DFT results

At the DFT-PBEsol level, an NbOI2-type monolayer of NbOClBr (Cl and Br on alternate bridges, with the metals paired across Cl) (in a form with no polar shift, on the polar form's lattice) (remark: not checked against measurements) shows a total energy with respect to the polar structure of 25.43 meV per 8-atom cell.